single Os atom adsorbed on Si(111) with a monolayer of Cl (one atop each top-layer Si atom); r²SCAN+rVV10 (remark: may depend on the cell and k-mesh); minimum adatom–Si distance at the TS of the lowest-barrier hop: 2.23 Å; transition-state height above the clean surface's topmost atom, for the lowest-barrier hop: -1.27 Å; absolute value of the Hirshfeld-projected spin moment on the adatom, easiest-hop TS: 0.63 Bohr magnetons